{"compound": "wurtzite BeTe", "method": "PBEsol", "GH [GPa]": 40.51, "Young's modulus E in the Hill approximation [GPa]": 99.25, "single-crystal elastic constant C11 [GPa]": 119.0, "single-crystal elastic constant C12 [GPa]": 35.64, "single-crystal elastic constant C13 [GPa]": 23.45, "single-crystal elastic constant C33 [GPa]": 138.5}
{"compound": "Mg2Hg2ZnS5", "space_group": "Cm", "method": "PET-OMat-S (machine-learned potential)", "GH [GPa]": 19.83, "Young's modulus E in the Hill approximation [GPa]": 53.10, "Voigt-Reuss-Hill Poisson ratio ν_VRH": 0.339, "speed of sound (longitudinal, polycrystalline) [km/s]": 4.161, "vt (polycrystal) [km/s]": 2.055, "elastic-constant Debye temperature TD [K]": 238.5}
{"compound": "Sc4Pb3O9", "space_group": "R-3", "method": "MACE-MPA-0 (machine-learned potential)", "GH [GPa]": 55.72, "Young's modulus E in the Hill approximation [GPa]": 145.3, "single-crystal elastic constant C11 [GPa]": 210.4, "single-crystal elastic constant C12 [GPa]": 95.42, "single-crystal elastic constant C13 [GPa]": 62.11, "single-crystal elastic constant C33 [GPa]": 249.9}
{"compound": "NaKSb2O4", "space_group": "C2", "method": "PBEsol", "GH [GPa]": 15.99, "Young's modulus E in the Hill approximation [GPa]": 39.87, "highest Gamma-point phonon wavenumber of the calculated cell [cm^-1]": 587.5, "Voigt-Reuss-Hill Poisson ratio ν_VRH": 0.246, "speed of sound (longitudinal, polycrystalline) [km/s]": 3.318, "vt (polycrystal) [km/s]": 1.925}
{"compound": "Cd2HgS2Se", "space_group": "R3m", "method": "LDA", "GH [GPa]": 16.43, "Young's modulus E in the Hill approximation [GPa]": 45.25, "single-crystal elastic constant C11 [GPa]": 84.65, "single-crystal elastic constant C12 [GPa]": 52.88, "single-crystal elastic constant C13 [GPa]": 45.56, "single-crystal elastic constant C33 [GPa]": 95.66}
{"compound": "PbSn2Ca3S6", "space_group": "C2/m", "method": "PBEsol", "GH [GPa]": 33.47, "Young's modulus E in the Hill approximation [GPa]": 84.89, "Voigt-Reuss-Hill Poisson ratio ν_VRH": 0.268, "speed of sound (longitudinal, polycrystalline) [km/s]": 4.866, "vt (polycrystal) [km/s]": 2.739, "elastic-constant Debye temperature TD [K]": 316.8}
{"compound": "TiPt2O6", "space_group": "P-31m", "method": "PET-OMat-S (machine-learned potential)", "GH [GPa]": 98.95, "Young's modulus E in the Hill approximation [GPa]": 254.9, "single-crystal elastic constant C11 [GPa]": 378.4, "single-crystal elastic constant C12 [GPa]": 167.2, "single-crystal elastic constant C13 [GPa]": 154.2, "single-crystal elastic constant C33 [GPa]": 202.6}
{"compound": "NiAs-type SnIr", "space_group": "P63/mmc", "method": "PET-OMAD-S (machine-learned potential)", "GH [GPa]": 50.87, "Young's modulus E in the Hill approximation [GPa]": 138.4, "single-crystal elastic constant C11 [GPa]": 191.8, "single-crystal elastic constant C12 [GPa]": 152.2, "single-crystal elastic constant C13 [GPa]": 127.6, "single-crystal elastic constant C33 [GPa]": 304.6}
{"compound": "In5PSb4", "space_group": "Imm2", "method": "PET-MAD-S 1.6 (machine-learned potential)", "GH [GPa]": 21.77, "Young's modulus E in the Hill approximation [GPa]": 56.42, "Voigt-Reuss-Hill Poisson ratio ν_VRH": 0.296, "theoretical Vickers hardness (Hv, empirical model) [GPa]": 3.287, "speed of sound (longitudinal, polycrystalline) [km/s]": 3.692, "vt (polycrystal) [km/s]": 1.987}
{"compound": "Ge3SeTe2", "space_group": "Immm", "method": "PET-OMat-S (machine-learned potential)", "GH [GPa]": 29.20, "Young's modulus E in the Hill approximation [GPa]": 72.23, "Voigt-Reuss-Hill Poisson ratio ν_VRH": 0.237, "speed of sound (longitudinal, polycrystalline) [km/s]": 3.769, "vt (polycrystal) [km/s]": 2.214, "elastic-constant Debye temperature TD [K]": 247.8}
{"compound": "Sc2HfAu2", "space_group": "P-3m1", "method": "PET-MAD-S 1.6 (machine-learned potential)", "GH [GPa]": 29.65, "Young's modulus E in the Hill approximation [GPa]": 81.47, "single-crystal elastic constant C11 [GPa]": 148.6, "single-crystal elastic constant C12 [GPa]": 101.8, "single-crystal elastic constant C13 [GPa]": 80.32, "single-crystal elastic constant C33 [GPa]": 146.8}
{"compound": "K2TeBr4", "space_group": "I4/mmm", "method": "BEEF-vdW", "GH [GPa]": 5.04, "Young's modulus E in the Hill approximation [GPa]": 13.01, "single-crystal elastic constant C11 [GPa]": 25.00, "single-crystal elastic constant C12 [GPa]": 5.72, "single-crystal elastic constant C13 [GPa]": 3.73}
{"compound": "FeSeS", "space_group": "Pmn21", "method": "PET-OMat-S (machine-learned potential)", "GH [GPa]": 104.1, "Young's modulus E in the Hill approximation [GPa]": 247.7, "Voigt-Reuss-Hill Poisson ratio ν_VRH": 0.190, "speed of sound (longitudinal, polycrystalline) [km/s]": 6.659, "vt (polycrystal) [km/s]": 4.120, "elastic-constant Debye temperature TD [K]": 547.8}
{"compound": "Au2MgSiS4", "space_group": "Pmn21", "method": "PET-MAD-S 1.6 (machine-learned potential)", "GH [GPa]": 13.08, "Young's modulus E in the Hill approximation [GPa]": 33.53, "Voigt-Reuss-Hill Poisson ratio ν_VRH": 0.282, "speed of sound (longitudinal, polycrystalline) [km/s]": 2.806, "vt (polycrystal) [km/s]": 1.546, "elastic-constant Debye temperature TD [K]": 183.7}
{"compound": "Sr2Ge", "space_group": "Fm-3m", "method": "LDA", "GH [GPa]": 18.53, "Young's modulus E in the Hill approximation [GPa]": 46.76, "single-crystal elastic constant C11 [GPa]": 68.79, "single-crystal elastic constant C12 [GPa]": 14.67, "single-crystal elastic constant C44 [GPa]": 14.32}
{"compound": "CuAgAsO4", "space_group": "I-4", "method": "SevenNet-0 (machine-learned potential)", "GH [GPa]": 8.91, "Young's modulus E in the Hill approximation [GPa]": 25.06, "single-crystal elastic constant C11 [GPa]": 93.18, "single-crystal elastic constant C12 [GPa]": 90.60, "single-crystal elastic constant C13 [GPa]": 40.39, "single-crystal elastic constant C33 [GPa]": 29.59}
{"compound": "InCdYO4", "space_group": "R3m", "method": "PBEsol", "GH [GPa]": 27.46, "Young's modulus E in the Hill approximation [GPa]": 76.94, "single-crystal elastic constant C11 [GPa]": 187.5, "single-crystal elastic constant C12 [GPa]": 149.3, "single-crystal elastic constant C13 [GPa]": 79.10}
{"compound": "In3PAs2", "space_group": "I-4m2", "method": "PET-MAD-S 1.6 (machine-learned potential)", "GH [GPa]": 25.74, "Young's modulus E in the Hill approximation [GPa]": 67.36, "single-crystal elastic constant C11 [GPa]": 99.16, "single-crystal elastic constant C12 [GPa]": 28.31, "single-crystal elastic constant C13 [GPa]": 47.95, "single-crystal elastic constant C33 [GPa]": 80.41}
{"compound": "SnZr4C2Sb", "space_group": "P-6m2", "method": "MACE-MPA-0 (machine-learned potential)", "GH [GPa]": 81.22, "Young's modulus E in the Hill approximation [GPa]": 207.5, "single-crystal elastic constant C11 [GPa]": 252.8, "single-crystal elastic constant C12 [GPa]": 104.7, "single-crystal elastic constant C13 [GPa]": 106.0, "single-crystal elastic constant C33 [GPa]": 261.7}
{"compound": "Ga3CdSc2", "space_group": "P3m1", "method": "PET-OMat-S (machine-learned potential)", "GH [GPa]": 44.34, "Young's modulus E in the Hill approximation [GPa]": 111.0, "single-crystal elastic constant C11 [GPa]": 132.4, "single-crystal elastic constant C12 [GPa]": 62.30, "single-crystal elastic constant C13 [GPa]": 41.36, "single-crystal elastic constant C33 [GPa]": 118.8}
{"compound": "CdEu4Ba", "space_group": "P4/mmm", "method": "PET-OMat-S (machine-learned potential)", "GH [GPa]": 9.79, "Young's modulus E in the Hill approximation [GPa]": 23.45, "single-crystal elastic constant C11 [GPa]": 28.56, "single-crystal elastic constant C12 [GPa]": 3.36, "single-crystal elastic constant C13 [GPa]": 8.36, "single-crystal elastic constant C33 [GPa]": 19.45}
{"compound": "Zn2HgCd3Se6", "space_group": "P1", "method": "MACE-MPA-0 (machine-learned potential)", "GH [GPa]": 15.80, "Young's modulus E in the Hill approximation [GPa]": 42.32, "highest Gamma-point phonon wavenumber of the calculated cell [cm^-1]": 191.9, "mixing energy relative to Cd2ZnSe3 and Hg2ZnSe3 in the Imm2 structure [meV atom⁻¹]": 0.027, "Voigt-Reuss-Hill Poisson ratio ν_VRH": 0.340, "speed of sound (longitudinal, polycrystalline) [km/s]": 3.393}
{"compound": "CuPd", "space_group": "P-6m2", "method": "PET-OMAD-S (machine-learned potential)", "GH [GPa]": 60.50, "Young's modulus E in the Hill approximation [GPa]": 162.7, "single-crystal elastic constant C11 [GPa]": 262.8, "single-crystal elastic constant C12 [GPa]": 141.4, "single-crystal elastic constant C13 [GPa]": 116.7, "single-crystal elastic constant C33 [GPa]": 294.5}
{"compound": "In2AlSr3", "space_group": "P4/mmm", "method": "PET-OMat-S (machine-learned potential)", "GH [GPa]": 18.67, "Young's modulus E in the Hill approximation [GPa]": 46.29, "single-crystal elastic constant C11 [GPa]": 42.71, "single-crystal elastic constant C12 [GPa]": 20.99, "single-crystal elastic constant C13 [GPa]": 24.56, "single-crystal elastic constant C33 [GPa]": 41.27}